DFT results

## WTiSi2 (space group Pmc21), +2% biaxial strain in the (001) plane
PBEsol results
a: 4.003 Å
lattice constant b: 4.912 Å
lattice parameter c: 5.880 Å
mass per unit volume: 8.269 g/cm3
mean NN distance: 2.530 Å
shortest Ti–neighbor distance in the first coordination shell: 2.540 Å

## MgZnO2 (space group P4/mmm), +1.5% biaxial strain in the (001) plane
PBEsol results
a: 3.049 Å
lattice parameter c: 4.186 Å
mass per unit volume: 5.193 g/cm3
mean NN distance: 2.093 Å
shortest Zn–neighbor distance in the first coordination shell: 2.093 Å
longest Zn bond length in the first coordination shell: 2.156 Å

## ZrSiC2 (space group P6_3mc), -2.25% strain applied along the [0001] axis
r²SCAN results
a: 3.327 Å
lattice parameter c: 11.00 Å
mass per unit volume: 4.516 g/cm3
mean NN distance: 1.961 Å
shortest C–neighbor distance in the first coordination shell: 1.868 Å
longest C bond length in the first coordination shell: 2.111 Å

## In3Al2NAs4 (space group R3m)
PBEsol results
a: 4.027 Å
lattice parameter c: 49.86 Å
mass per unit volume: 5.066 g/cm3
mean NN distance: 2.409 Å